Calculations on a freestanding (110)-oriented tetragonal ZrO$_{2}$ (P42/nmc) thin film with a thickness of 6 cation layers (HF adsorbed on both surfaces at 1 per 26 Å² each, indexed to lattice parameters 3.6, 3.6 and 5.2 Å) with HSE06 on r2SCAN+rVV10 geometries (remark: this method missed its lab check; it may have no barrier to the lower form; sensitive to the arrangement of H; only metastable; the k-mesh can miss a band edge) yield an ionisation energy I from bulk E$_{v}$ (mean of top and bottom faces) of 8.81 eV. With r2SCAN+rVV10, we obtain for a free-standing (011) film of 8 cation layers cut from polar orthorhombic (Pca21) HfO2 (polar axis c, with 1 × (F⁻ added on the positive face and O replaced by F on the negative face) per 37 Å² cell) (remark: the same calculation in HSE06 missed its lab check; the k-mesh can miss a band edge) a bulk-based ionization potential (IP) of the positive polar face of 8.74 eV and an E$_{vac}$ − E$_{VBM}$(bulk) at the negative polar surface of 6.66 eV. With r2SCAN+rVV10, we obtain for a free-standing (011) film of 10 cation layers cut from monoclinic (P21/c) Hf0.5Zr0.5O2 (Hf and Zr in alternate planes, bare) (remark: not checked against measurements; the k-mesh can miss a band edge) an energy from the valence band maximum to the vacuum level (average of both surfaces) of 6.28 eV, an electron affinity averaged over both surfaces of 2.09 eV and a calculated energy gap (counting any surface states) of 4.2 eV.